First-principles data

* bare Ge(100), with buckled dimers (p(2×2)), surface Ge atom (bonded to 3 Ge, and to Ga of the adsorbate; 0.3 Å below the adsorbate-free surface's top heavy atom) beside reacted GaMe3 (split into C2H6Ga (on Ge) and CH3 (on Ge)), coverage 0.78 per nm²: HSE06 ΔSCF on r2SCAN+rVV10 geometries (remark: its lab check passed, but had no case like this; a 3p hole stands in for the 3d one; other products may be lower) Ge 3d5/2 core-level binding energy (CLBE, from the surface's pre-adsorption vacuum level, aligned to one measured peak) 33.71 eV, Ge 3d5/2 core-level shift with respect to the substrate line -0.11 eV